Simulation summary

Within DFT-r2SCAN, Mo2C (001) [#60] (ζ-Fe2N-type structure, axes a < c < b, 15.6 Å slab, relaxed in the 1×1 cell, a cut that shares one atomic plane's atoms between the two sides, with C outermost on both sides, for the Mo atom 1.51 Å below the outermost atom) is found to have an outward relaxation relative to the bulk-terminated position of 0.03 Å, a lateral displacement relative to the bulk-terminated position of 0.11 Å, a Bader charge of 0.84 e and a shortest Mo-C interatomic distance of 2.059 Å.
Within r2SCAN+rVV10, MoSe2 (0001) [#194] (2H polytype, 26.2 Å slab, relaxed in the 1×1 cell, cut between atomic planes 3.24 Å apart, with Se outermost on both sides, for the Mo atom 1.66 Å below the outermost atom) is found to have an outward relaxation relative to the bulk-terminated position of 0.00 Å, a lateral displacement relative to the bulk-terminated position of 0.00 Å, a Bader charge of 1.04 e and a shortest Mo-Se interatomic distance of 2.529 Å.
The [-12-10] step on the (10-10) surface of Co [#194] ((20-21) vicinal slab, no reconstruction, step height 1 layer, terrace width 7.9 Å, short first interlayer spacing on the terrace, lowest-energy step-edge termination (PBEsol), minimum coordination number 8 at Co, mean for Co sites of coordination number 8 within 2.92 Å) was studied in DFT-PBEsol, where its outward displacement from the bulk position normal to the vicinal surface equals -0.08 Å, its mean bond strain with respect to the bulk crystal equals -1.1 %, its centroid of the occupied d-projected DOS with respect to E_F equals -2.02 eV and its local magnetic moment equals 1.75 Bohr magnetons.